Calculated properties

Q: What does HSE06 on r2SCAN geometries give for an O atom (bonded to 1 In and 2 Ga; 3.44 Å from the defect) at an O vacancy holding one H (charge -1; as H on metal; the missing O was bonded to 1 In and 2 Ga; nearest metals Ga at 1.6 Å, Ga at 2.0 Å, In at 2.2 Å, Ga at 3.3 Å and Ga at 3.3 Å) in a-InGaO (In:Ga = 1:5) (remark: such values missed their lab check; a learned potential made the glass; metals trap two of the electrons, and in HSE06 such forms are almost never as stable as charge +1)?
A: The ¹⁷O quadrupolar coupling constant C_Q is 5.71 MHz.

Task: estimate the optB86b-vdW on r2SCAN geometries result for an Y atom occupying a Sc lattice site in Al₃Sc (scandium trialuminide) in Pm3̄m (rich limits set by the pure elements or spontaneous vacancies, ignoring other compounds) (remark: not checked against measurements).
Answer: solution energy of Y under Al-rich conditions, relative to bulk Y -1.68 eV and solution energy of Y under Sc-rich conditions, relative to bulk Y 0.24 eV

Task: estimate the rev-vdW-DF2 result for *CH₃C(O)CHC(CH₂)O → *CH₃CCHC(CH₂)O + *O on Ni₂Al₃(101̄1) (Al-terminated).
Answer: carbon-oxygen distance in the activated complex (bond being broken) 2.08 Å, magnitude of the imaginary frequency at the transition state in the rigid-slab approximation 162 cm⁻¹, net Bader charge on the adsorbate in the activated complex -3.37 e and zero-point energy correction to the forward activation energy -0.05 eV

Task: estimate the RPBE//r2SCAN+rVV10 result for the reaction CCTBA → CO* + C11H10Co2O5* (dissociative adsorption) on bare Rh(111) (0.99 nm² cell) (remark: not checked against measurements; its electronic state is in doubt; r2SCAN+rVV10's magnetism here may be an artefact).
Answer: E_ads before reaction (negative = bound) -0.77 eV and ΔE_rxn from the separated reactants to the product, at the most favourable site found -0.77 eV

Q: What does r2SCAN+rVV10 give for bixbyite-type Y₂O₃(111) with 4.6 HBr per nm² adsorbed on the clean surface (1.94 nm² cell) (remark: a rebuilt layer, which a real surface needn't reach)?
A: The mean Bader charge before modification of surface O bonded to 1 H of the added atoms is -1.46 e, the q_O from Bader analysis, averaged over surface O with 1 bonded added H, after modification is -1.37 e, the avg. O-Y back bond length, surface before modification, intact bonds, surface O with 1 added H is 2.206 Å and the post-modification average O–Y back-bond distance (unbroken bonds) at surface O sites with 1 added H is 2.374 Å.

Task: estimate the harmonic transition-state theory on optB88-vdW//rev-vdW-DF2 result for the reaction Cu(P(CH3)3)(acac)* → Cu(P(CH3)3)* + acac* on Al-terminated θ-CuAl2(001) precovered with 1.6 acac per nm² (1.83 nm² cell, acac: acetylacetonate) (remark: the same calculation in rev-vdW-DF2 missed its lab check on clean surfaces' barriers; the surface itself rearranges; an adsorbed state may be short-lived; it may split as it lands; the layer rearranges into a higher form than its reference, and a lower one may exist; only an estimate, as no saddle converged; may be too fast, as any rise to the separated fragments isn't counted).
Answer: log10(kf/s⁻¹) at 200 °C 9.6, log10(kf/s⁻¹) at 300 °C 10.1 and log10(kf/s⁻¹) at 400 °C 10.5

Task: estimate the DFT (r2SCAN) result for Au at the Σ17 (410)[001] symmetric tilt grain boundary in fcc Cu (one solute atom per 0.79 nm²) (remark: only its sign was checked against measurements).
Answer: ΔW_sep per solute atom (Rice-Wang), as-cleaved solute site, negative for embrittlement 0.16 eV and change in work of separation per unit area (solute left in its as-cleaved position) 0.03 J/m^2

Q: What does HSE06 on r2SCAN+rVV10 geometries give for an unsupported 5-cation-layer HfO₂ (010) slab cleaved from the monoclinic P21/c phase (bare) (remark: not checked against measurements)?
A: The E_surf (mean of both faces) is 1.4 J/m^2, the relative energy with the bulk monoclinic (P21/c) phase set to zero is 473.7 meV per cation and the vacuum-level difference ΔE_vac between the two sides (absolute value) is 0.00 eV.

Task: estimate the r2SCAN on HSE06 geometries result for a Zn atom occupying a Sn lattice site in rutile stannic oxide in P4₂/mnm (charge -1, spin 1/2, about Cs symmetry, nucleus: O with 2 Sn at 2.13 to 2.16 Å and 1 Zn at 2.28 Å, with the most spin).
Answer: ¹⁷O nuclear quadrupole coupling e²Qq/h -10.6 MHz and Voronoi spin population of the atom 0.765 electrons

Q: What does hybrid DFT (HSE06) give for a complex of an Al atom occupying a Si lattice site and an O antisite on the N site in sinoite (disilicon dinitride oxide) (charge +1, spin 1/2, about C1 symmetry, nucleus: N with 2 Si at 1.76 to 1.78 Å and 1 Al at 1.90 Å, with the most spin)?
A: The isotropic ¹⁴N hfcc is 24.6 MHz, the axial part b of the ¹⁴N hyperfine interaction (A∥ = a_iso + 2b) is 36.0 MHz, the quadrupolar coupling constant CQ for nitrogen-14 is 4.35 MHz, the asymmetry parameter η is 0.35, the Voronoi spin population of the atom is 0.757 electrons and the l = 0 projected spin population in the atom's PAW sphere is 0.018 electrons.

Task: estimate the r2SCAN + one-dimensional multiphonon theory with HSE06 coupling result for Bi on Al's site in alpha-Al2O3 in R-3c (net spin 0 μB at charge +2 and 1 μB at charge +1) (remark: depends on where the coupling is taken; such values missed their lab check badly, and real capture can be far faster).
Answer: direct multiphonon hole capture cross-section at 300 K, charge state +1 1.7e-18 cm²

Q: What does r2SCAN+rVV10 on r2SCAN geometries give for one impact of a neutral 50 eV Ar atom on α-quartz SiO₂(0001) with 9.7 geminal silanols per nm² and an OH-for-F exchange density of 6.3 nm⁻² (incident along the normal, aimed at a point 0.1 Å from the highest Si atom, on a line that passes 1.10 Å from F 0.1 Å above the top and 1.50 Å from O 0.4 Å below the top, slab at 0 K, at the moment of the greatest force on the projectile) (remark: not checked against measurements; one trajectory, not a mean)?
A: The potential energy with respect to the substrate at rest and the projectile at infinite separation is 18.52 eV.

Task: estimate the binary-encounter-Bethe (BEB) theory on G0W0 levels//ωB97X-D3(BJ) result for gaseous In(OiPr)3 (name: triisopropoxoindium) (remark: not checked against measurements).
Answer: electron impact energy at maximum σ_ion 78 eV

Q: What does DFT (r2SCAN) give for an O atom (bonded to 1 Ga and 3 Zn; 2.83 Å from the defect) at interstitial H (charge -1; as H on metal; nearest metals Zn at 1.6 Å, Zn at 1.7 Å, Ga at 3.3 Å, Zn at 3.4 Å and Zn at 3.5 Å) in amorphous Ga-Zn oxide (Ga:Zn = 1:5) (remark: such values missed their lab check; a learned potential made the glass; usually not the lowest form at this charge; includes a lasting rearrangement of the glass)?
A: The ¹⁷O quadrupolar coupling constant C_Q is -2.93 MHz and the electric field gradient asymmetry parameter is 0.87.

Q: What does ωB97X-D3(BJ) give for gaseous WH(CH3S)Cp2?
A: The total dipole moment is 3.98 D.

Q: What does ωB97M-V without VV10//ωB97X-D3(BJ) give for gaseous IrCp(CO)(thf) (name: carbonyl(cyclopentadienyl)(tetrahydrofuran)iridium) (remark: not checked against measurements)?
A: The orientationally averaged static electronic polarizability is 23.0 Å^3.

Task: estimate the HSE06-D3(BJ)//r2SCAN+rVV10 result for the etch step (*Ge)GeF3 + H(g) → *Ge• + GeHF3(g) (H• breaking the last Ge-Ge back bond; once the site has reacted with 2 F2) on Si0.5Ge0.5(100)-(2×1), with one F on each dimer atom (1.22 nm² cell) (remark: this method missed its lab check on barriers; its electronic state is in doubt; no saddle was found; one random arrangement of the alloy; semilocal DFT tends to lower or remove radicals' barriers).
Answer: overall activation energy with desorption included, taken as the largest climb from any state to a later one 0.60 eV

Task: estimate the DFT (r2SCAN) result for a Zn atom (bonded to 4 O; 3.10 Å from the defect) at an O vacancy with one H 2.6 Å away (charge +1; as H on metal; the missing O was bonded to 1 In and 3 Zn; the metals nearest to the vacant site are Zn at 2.4 Å, Zn at 2.6 Å, Zn at 2.7 Å, In at 2.9 Å and Zn at 3.1 Å) in amorphous In-Zn oxide (In:Zn = 1:5) (remark: such values missed their lab check; a learned potential made the glass; includes a lasting rearrangement of the glass; the sign means little, as η is near 1).
Answer: ⁶⁷Zn quadrupole coupling constant (C_Q) 27.6 MHz and electric field gradient asymmetry parameter 0.96

Task: estimate the DFT (r2SCAN) result for an O atom (bonded to 3 Ga; 3.70 Å from the defect) at an O vacancy holding two H (charge 0; as two H on metals; the missing O was bonded to 2 Ga and 1 Zn; nearest metals Ga at 1.7 Å, Ga at 1.9 Å, Zn at 2.0 Å, Ga at 3.0 Å and Ga at 3.2 Å) in amorphous Ga-Zn oxide (Ga:Zn = 5:1) (remark: such values missed their lab check; a learned potential made the glass).
Answer: ¹⁷O quadrupolar coupling constant C_Q 5.73 MHz and electric field gradient asymmetry parameter 0.49

Q: What does ωB97M-V/SMD//B3LYP-D4 give for the aqueous oxidation of the Ge-Ge bond of GeH3-GeH3 (a cluster model of germanium) by H2O2 with HCl (3 further explicit waters, etchant at 1 mol/L, its parts already together, one-step oxidation) (remark: this method missed its lab check)?
A: The electronic energy change on forming the reactant complex from the isolated reactants is -17.8 kJ/mol and the electronic energy ΔE of the product complex referenced to the free reactants is -390.3 kJ/mol.

Task: estimate the DFT (r2SCAN) result for the Ni atom at the [11̄00]-axis symmetric tilt grain boundary on the (112̄3) plane of hcp Ru (one solute atom per 0.83 nm²) (remark: only its sign was checked against measurements; the host has moments that may be an artifact).
Answer: ΔW_sep per solute atom (Rice-Wang), as-cleaved solute site, negative for embrittlement -0.42 eV and change in work of separation per unit area (solute left in its as-cleaved position) -0.08 J/m^2

Q: What does hybrid DFT (HSE06) give for F on O's site next to Zn on In's site in bixbyite In2O3 in Ia-3 (charge +1, spin 1/2, on the In site with 6 O at a mean 2.19 Å, about C1 symmetry, nucleus: O with 1 Zn at 2.06 Å and 3 In at 2.22 to 2.38 Å, with the most spin)?
A: The Fermi contact hyperfine coupling a_iso of ¹⁷O is -46.8 MHz, the ¹⁷O anisotropic hfi parameter (A∥ − a)/2 is -69.6 MHz, the ¹⁷O nuclear quadrupole coupling e²Qq/h is -8.09 MHz, the asymmetry parameter η is 0.15, the Voronoi spin population of the atom is 0.441 electrons and the l = 0 projected spin population in the atom's PAW sphere is 0.009 electrons.

Task: estimate the hybrid DFT (HSE06) result for Pt on Si's site next to interstitial C in diamond cubic Si in Fd-3m (net spin 0 μB at charge 0 and 1 μB at charge -1, in a metastable form at charge -1) (remark: the same atoms are lower as another defect; the spin is unsure; such values missed their lab check).
Answer: ΔE_rel at q = 0, initial geometry q = -1 0.06 eV, SHR in charge state 0, from the geometry of charge state -1 2.7, effective phonon frequency ħΩ for charge state 0 in the 0/-1 configuration coordinate diagram 22 meV, ΔE_rel at q = -1, initial geometry q = 0 0.06 eV, SHR in charge state -1, from the geometry of charge state 0 2.7 and effective phonon frequency ħΩ for charge state -1 in the 0/-1 configuration coordinate diagram 23 meV

Task: estimate the harmonic transition-state theory on RPBE//rev-vdW-DF2 result for loss of Cl from adsorbed Al(CH₃CH(CH₂)CH₃)Cl to the Al-terminated (110) surface of D023 ZrAl₃, leaving Al(CH₃CH(CH₂)CH₃)*.
Answer: log10(kf/s⁻¹) at 200 °C 11.3, log10(kf/s⁻¹) at 300 °C 11.5, log10(kf/s⁻¹) at 400 °C 11.7 and log10 of the reverse rate coefficient in s⁻¹ per surface site at 300 °C, for unit coverages of the reacting species 11.2

Q: What does HSE06+rVV10 on r2SCAN+rVV10 geometries give for one Hf atom on free-standing monolayer 1H-MoTe2 with O in place of one Te of the upper face (remark: not checked against measurements; the top is a crossing of two electronic states; the atom pulls one of the sheet's from its place; from below, a trap on the path costs more to leave; assumes that the spin changes freely)?
A: The top-to-bottom penetration barrier (Eb) from the as-landed adsorbed state is 4.45 eV and the bottom-to-top penetration barrier (Eb) from the as-landed adsorbed state is 0.22 eV.

Task: estimate the RPBE on rescaled r2SCAN geometries result for a freestanding 3.94-nm-thick (0001)-oriented thin film of Ti (titanium) in P6₃/mmc (17 atomic layers) (remark: this method missed its lab check on elements' work functions).
Answer: work function 3.98 eV

Q: What does r2SCAN on HSE06 geometries give for F on N's site next to F on N's site in wurtzite GaN in P63mc (charge +1, spin 1/2, about C1 symmetry, nucleus: Ga with 3 N at 1.95 to 1.99 Å, with the most spin) (remark: this charge is never the stable one)?
A: The ⁶⁹Ga quadrupolar coupling constant CQ is 22.7 MHz and the Voronoi spin population of the atom is 0.217 electrons.

Task: estimate the r2SCAN+rVV10//rev-vdW-DF2 result for Al(CH₃)₃ on Al-terminated Al₃Ta(110) with 17.2 preadsorbed Al atoms per nm² (1.4 nm² cell) (remark: the same calculation in rev-vdW-DF2 missed its lab check on clean surfaces; an adsorbed state may be short-lived; it binds differently on the clean surface).
Answer: change in adsorption energy relative to the clean surface (positive = weaker binding) 0.67 eV

Q: What does hybrid DFT (HSE06) give for a Fe atom occupying a Hf lattice site in HfSiO₄ (hafnium orthosilicate) in I4₁/amd (in its lowest form at each charge) (remark: the spin is unsure; not checked against measurements)?
A: The acceptor level (0/-) above Ev is 0.64 eV, the rate of change with pressure of ET − EV for the (0/-1) level is -3 meV/GPa and the pressure coefficient of the (0/-1) transition level relative to the conduction band, as depth below the CBM is 28 meV/GPa.

Q: What does r2SCAN+rVV10//rev-vdW-DF2 give for the dissociation of adsorbed SiCl₄ into adsorbed SiCl₃ and Cl on the Nb-covered, Si-terminated NbSi₂(101̄2) surface (16.9 Nb nm⁻²) (1.53 nm² cell) (remark: the same calculation in rev-vdW-DF2 missed its lab check on clean surfaces' barriers; the surface itself rearranges; the layer rearranges into a lower form than its reference; the layer is metastable; only an estimate, as no saddle converged; a reactant or product has no intact minimum)?
A: The apparent activation energy relative to the gas-phase reactant is -0.87 eV and the change in transition-state energy from the clean surface, with both energies relative to the gas is -0.99 eV.

Task: estimate the optB88-vdW//rev-vdW-DF2 result for the reaction Ir(EtCp)(chd)* → Ir(cyclo[CH2CHCHCHCHCH])(EtCp)* + H* on Ir(211) precovered with 7.7 CO per nm² (1.82 nm² cell, chd: 1,3-cyclohexadiene) (remark: the same calculation in rev-vdW-DF2 missed its lab check on clean surfaces' barriers).
Answer: apparent activation energy relative to the gas-phase reactant -1.76 eV

Q: What does HSE06+D3(BJ) give for S_O near the amorphous Al₂O₃/MoS₂ monolayer heterointerface (1.0 Å into the amorphous Al2O3 from interface 1, at a site bonded to 3 Al) (remark: one site in one model; a metastable level; includes a wider rearrangement of the stack; not converged with the cell's size; this method missed its lab check)?
A: The configuration-coordinate difference ΔQ between the +1 and 0 charge states is 2.4 amu^½ Å.